Simulation summary

Q: What does DFT (r2SCAN) give for Ca2IrCuAl in Imm2?
A: The absolute value of eQV_zz/h at the iridium nucleus is 438 MHz and the highest pure quadrupole resonance frequency of iridium is 234 MHz.

Q: What does DFT (r2SCAN) give for ErIG (Fe5Er3O12)?
A: The bandwidth of spin-wave excitations is 125 meV.

Task: estimate the r²SCAN with spin–orbit coupling result for p-type conduction in Rb3HSe2O8 in C2/c, No. 15 (remark: The holes are so heavy that they may hop rather than move in bands, which the calculation assumes).
Answer: highest power factor normalised by the relaxation time at 300 K 5.5 ×10¹⁰ W/(m K² s), highest power factor normalised by the relaxation time at 600 K 6.6 ×10¹⁰ W/(m K² s) and highest power factor normalised by the relaxation time at 900 K 6.1 ×10¹⁰ W/(m K² s)

Task: estimate the DFT (r2SCAN) result for SrSi7P10 in P1, No. 1.
Answer: per-axis rms displacement of Sr atoms from equilibrium at 298 K 0.169 Å, per-axis rms displacement of Si atoms from equilibrium at 298 K 0.083 Å and per-axis rms displacement of P atoms from equilibrium at 298 K 0.088 Å